Calculations on wurtzite Al0.67Sc0.33N doped with 16.7% Gd on the cation sites (stress-free, one quasi-random Al24Sc16Gd8N48 cell) with r2SCAN+rVV10 (remark: not checked against measurements) yield a cell parameter a of 3.402 Å and a unit-cell dimension along the c axis of 5.062 Å.
Calculations on an O atom (neighbours Ga at 1.82 Å (which has 4 O), Zn at 1.98 Å (5 O), In at 2.26 Å (6 O), Zn at 2.29 Å (4 O); 3.9 Å from the defect) at interstitial H (charge -1; as H on metal; nearest metals Ga at 1.6 Å, Zn at 1.8 Å, Zn at 2.9 Å, Ga at 3.1 Å and Zn at 3.5 Å) in InGaZnO4 (amorphous) with r2SCAN ΔSCF (remark: not checked against measurements; a learned potential made the glass; usually not the lowest form at this charge; includes a lasting rearrangement of the glass; without the cell's charged background, about 0.2 eV higher per unit of positive charge) yield an O 1s binding energy relative to the average for oxygen in the defect-free film of 0.22 eV.
With r²SCAN, we obtain for LaAl4 in I4/mmm (r2SCAN structure) an a-axis ρ₀λ figure of merit in the constant-mean-free-path approximation of 15.0 ×10⁻¹⁶ Ω m², a ρ₀λ product along c (constant mean free path approximation) of 10.9 ×10⁻¹⁶ Ω m² and a ρ_0λ from the directionally averaged conductivity in the constant-mean-free-path approximation of 13.3 ×10⁻¹⁶ Ω m².
With PBE0-D3(BJ)//ωB97X-D3(BJ), we obtain for gaseous AsOF (name: fluorooxoarsenic) (remark: not checked against measurements) an ionisation energy (vertical) of 11.55 eV, a first adiabatic ionization energy of 11.19 eV, a VEA of 1.15 eV, an adiabatic electron affinity of 1.39 eV and an E(neutral) − E(anion) at the anion's equilibrium geometry of 1.57 eV.
With r2SCAN+rVV10, we obtain for polar orthorhombic (Pca21) HfO2 with Dy on 12.5% of the cation sites and compensating vacancies on 3.12% of the O sites (stress-free, one quasi-random Hf28Dy4O62 cell, uniform polarization reversal with oxygen crossing the cation planes, through Pbcm) (remark: 4f levels left out) a transition-state cell volume normalized per cation site of 33.39 Å^3 and a theoretical E_gap (at the transition state) of 3.79 eV.
With CCSD(T)//PBE0-D3(BJ), we obtain for the gas-phase reaction ZnEt2(NCMe) → ZnEt2 + MeCN (NCMe: acetonitrile) (remark: not checked against measurements; a ligand is only loosely held) a reaction enthalpy for bond cleavage at 298 K of 20.1 kJ/mol.
Calculations on the reaction Cu(CF3C(O)CC(CF3)O)* → Cu* + CF3C(O)CC(CF3)O* on Al-terminated θ-CuAl2(001) with rev-vdW-DF2 (remark: this method missed its lab check) yield an E_TS − E_IS, with the adsorbed reactant as initial state of 0.48 eV.
With transition-state theory on rev-vdW-DF2//r2SCAN+rVV10, we obtain for the reaction MoCl5 → MoCl4* + Cl* at a full inhibitor layer of pivalic acid (bound by tBuCOOH → C5H9O2* + ½ H2; 3.9 per nm²), less one molecule per cell, on bare TiN(100) surface (1.78 nm² cell, gas at 10 Pa) (remark: not checked against measurements; a product has no bond to the surface, and might desorb; each molecule is taken to wait as the bound ion; the adsorbed precursor is ionized, so this holds only at about one per cell; the product can fall back, so it assumes a further step that takes 1 s; with estimated vibrations) a log10 of the site-normalised net rate (s⁻¹) at 250 °C, parallel reactions not considered of -0.3, a log10 of the site-normalised net rate (s⁻¹) at 400 °C, parallel reactions not considered of -3.6 and a log10 of the site-normalised net rate (s⁻¹) at 550 °C, parallel reactions not considered of -5.6.